First-principles data

When H diffusion along the Σ3 (110) twist grain boundary in bcc Mo is calculated with r²SCAN (remark: this method missed its lab check), the Em of interstitial H along [1-12] is 0.44 eV and the Em of interstitial H along [1-1-1] is 0.45 eV. We ran GGA-PBEsol on H diffusion along the coincidence interface of Ir(111) with N-terminated WC-type TaN(0001) (matched at 16:13 surface cells, rotated by 13.9°, TaN strained by 2.7% and 2.7%) (remark: the same calculation in r2SCAN missed its lab check; an idealized interface) and found that its Em of interstitial H along [-101] is 0.91 eV and its Em of interstitial H along [1-21] is 0.91 eV.